Task: estimate the DFT (PBE) result for TlMnO3 in R3c.
Answer: net magnetic moment 0.7 μB per atom

Q: What does DFT (PBEsol) give for In2BSb3 in Imm2?
A: The bulk modulus is 54 GPa.

Experiment gives unstrained Co (hcp, P63/mmc) a saturation moment per atom of 1.71 μB.
Task: estimate the DFT (PBE) result for α-cobalt metal (biaxially strained by +0.8% in the (0001) plane).
Answer: net magnetic moment 1.6 μB per atom

Task: estimate the vdW-DF-cx result for Ga4TeSe3 in P3m1.
Answer: hole mass (harmonic mean over directions) 0.157 m_e